First-principles data

Calculations on YSc2AlN in P4/mmm with r2SCAN yield a small-sphere absorption in water over the 400–700 nm range of 14 μm²/μm³ and a small-sphere absorption in water over the 700–1350 nm range of 2.7 μm²/μm³. With r2SCAN, we obtain for Ti2Ni2Sn in Cmmm a small-sphere absorption in water over the 400–700 nm range of 12 μm²/μm³ and a small-sphere absorption in water over the 700–1350 nm range of 4.8 μm²/μm³. With r2SCAN, we obtain for La3Ag2In in P4/mmm a small-sphere absorption in water over the 400–700 nm range of 23 μm²/μm³ and a small-sphere absorption in water over the 700–1350 nm range of 5.7 μm²/μm³. With r2SCAN, we obtain for Sr2Cu6As3 in P-62m a small-sphere absorption in water over the 400–700 nm range of 16 μm²/μm³ and a small-sphere absorption in water over the 700–1350 nm range of 5.3 μm²/μm³.